CCSD(T)//ωB97X-D3(BJ) predicts that the gas-phase dissociation InBr3(NHMe2) → InBr2(NHMe2) + Br (remark: not checked against measurements) has a bond dissociation energy at 0 K of 3.54 eV.
CCSD(T)//ωB97X-D3(BJ) gives the gas-phase dissociation Sb(NHMe)3 → Sb(NHMe)2 + NHMe (remark: not checked against measurements) a bond dissociation energy at 0 K of 2.68 eV.
CCSD(T)//ωB97X-D3(BJ) predicts that the gas-phase dissociation W(OMe)3 → W(OMe)2 + OCH3 (remark: not checked against measurements; a ground state's spin is unsure) has a bond dissociation energy at 0 K of 3.64 eV.
ωB97M-V//ωB97X-D3(BJ) predicts that the gas-phase dissociation SeCl(NHtBu) → SeCl + NHtBu (remark: not checked against measurements) has a bond dissociation energy at 0 K of 2.51 eV.